Computed values

Cu2InAlO4 (P2/m), -0.8% biaxial strain in the (001) plane | PBEsol+U (remark: doubtful) | direction-averaged hole mass m<sub>h</sub> (harmonic mean) 1.293 m_0
orthorhombic potassium scandium zirconium oxide (KScZr<sub>2</sub>O<sub>6</sub>) (Amm2) | r²SCAN+D3(BJ) | direction-averaged hole mass m<sub>h</sub> (harmonic mean) 1.804 m_0
SnGeSi2O8 (C2), -1.6% uniaxial strain along [100] | DFT-r2SCAN | direction-averaged hole mass m<sub>h</sub> (harmonic mean) 3.418 m_0
orthorhombic TaSbO<sub>5</sub> (Amm2) | DFT-PBEsol | direction-averaged hole mass m<sub>h</sub> (harmonic mean) 1.944 m_0 | max. Γ phonon freq. (computed cell) 985.8 1/cm
tetragonal GeF<sub>4</sub> (germanium(IV) fluoride) (I4/mmm), at 2 GPa | PBE+D3(BJ) | direction-averaged hole mass m<sub>h</sub> (harmonic mean) 2.648 m_0
orthorhombic Cs<sub>2</sub>Pb<sub>2</sub>Cl<sub>3</sub>Br<sub>3</sub> (Pmmm) | DFT-PBEsol | direction-averaged hole mass m<sub>h</sub> (harmonic mean) 0.150 m_0
monoclinic ordered WS<sub>1.25</sub>Te<sub>0.75</sub> (Pm), at 1 GPa | PBE+D3(BJ) (remark: doubtful: the gap is so narrow that the bands may be inverted) | direction-averaged hole mass m<sub>h</sub> (harmonic mean) 1.240 m_0
tetragonal lead tin titanium oxide (Pb<sub>2</sub>SnTiO<sub>6</sub>) (P4/mmm) | DFT-PBE | direction-averaged hole mass m<sub>h</sub> (harmonic mean) 0.473 m_0
trigonal WMoSSe<sub>3</sub> (P3m1), -1% uniaxial strain along [11-20] | DFT (LDA) | direction-averaged hole mass m<sub>h</sub> (harmonic mean) 0.844 m_0
Mg2Cd2S3Se (P3m1) | DFT-PBEsol | direction-averaged hole mass m<sub>h</sub> (harmonic mean) 0.400 m_0
tetragonal ordered Hf<sub>0.75</sub>Ti<sub>0.25</sub>O<sub>2</sub> (I-42m) | DFT-PBE | direction-averaged hole mass m<sub>h</sub> (harmonic mean) 1.613 m_0
rhombohedral lithium zirconium tungsten oxide (Li<sub>2</sub>ZrWO<sub>6</sub>) (R3), -4.5% biaxial strain in the (0001) plane, other dimensions held | DFT-PBE | direction-averaged hole mass m<sub>h</sub> (harmonic mean) 1.849 m_0 | energy relative to the unstrained structure 41.45 meV/atom | mean biaxial stress (tension positive) -14.20 GPa
orthorhombic ordered Si<sub>0.25</sub>Ge<sub>0.75</sub>O<sub>2</sub> (Immm), -3% biaxial strain in the (001) plane | PBEsol+D3 | direction-averaged hole mass m<sub>h</sub> (harmonic mean) 1.261 m_0 | energy relative to the unstrained structure 39.20 meV/atom | mean biaxial stress (tension positive) -24.55 GPa
Ca3AsPO8 (R3m), +3% uniaxial strain along [11-20] | DFT-PBEsol (remark: doubtful) | direction-averaged hole mass m<sub>h</sub> (harmonic mean) 2.617 m_0
trigonal MgGeN<sub>2</sub> (magnesium germanium nitride) (P3m1) | DFT-PBEsol (remark: doubtful: the gap is so narrow that the bands may be inverted) | direction-averaged hole mass m<sub>h</sub> (harmonic mean) 0.330 m_0
orthorhombic AsNbO<sub>4</sub> (Pnna) | DFT-r2SCAN (remark: doubtful) | direction-averaged hole mass m<sub>h</sub> (harmonic mean) 3.158 m_0
cubic cadmium zinc aluminum oxide (CdZnAl<sub>4</sub>O<sub>8</sub>) (F-43m), at 20 GPa | DFT-r2SCAN (remark: doubtful) | direction-averaged hole mass m<sub>h</sub> (harmonic mean) 0.974 m_0
GeSi2O6 (C2), -0.5% biaxial strain in the (001) plane | DFT-PBEsol (remark: doubtful) | direction-averaged hole mass m<sub>h</sub> (harmonic mean) 3.416 m_0
cubic strontium zirconium oxide | DFT-r2SCAN (remark: doubtful) | direction-averaged hole mass m<sub>h</sub> (harmonic mean) 1.280 m_0
HfTiO4 (Pc), on the lattice of HfZrO4 | DFT-PBEsol (remark: doubtful) | direction-averaged hole mass m<sub>h</sub> (harmonic mean) 2.349 m_0
orthorhombic cesium telluride (Cs<sub>2</sub>Te<sub>3</sub>) (Cmc2<sub>1</sub>), +0.75% shear strain between [100] and [010] | PBE+D3(BJ) | direction-averaged hole mass m<sub>h</sub> (harmonic mean) 1.042 m_0
HfZr3O8 (C2/m), at 4 GPa | DFT-PBEsol (remark: doubtful) | direction-averaged hole mass m<sub>h</sub> (harmonic mean) 0.694 m_0
Cs2ClBr (R-3m) | TPSS (remark: doubtful) | direction-averaged hole mass m<sub>h</sub> (harmonic mean) 2.646 m_0
trigonal magnesium cadmium zinc oxide (MgCd<sub>2</sub>ZnO<sub>4</sub>) (P3m1), -0.5% biaxial strain in the (11-20) plane | AM05 | direction-averaged hole mass m<sub>h</sub> (harmonic mean) 0.340 m_0